Computed values

Within r2SCAN, the Au_Si defect in silicon carbodiimide nitride (Si2CN4) [Aea2] (remark: this charge state isn't settled) is found to have a distance from the Au atom to its nearest neighbour, C (charge +2) of 1.94 Å, a displacement of the Au atom from the lattice site (charge +2) of 1.13 Å, a distance from the Au atom to its nearest neighbour, N (charge 0) of 2.01 Å, a displacement of the Au atom from the lattice site (charge 0) of 0.51 Å, a distance from the Au atom to its nearest neighbour, N (charge -1) of 2.00 Å and a displacement of the Au atom from the lattice site (charge -1) of 0.58 Å.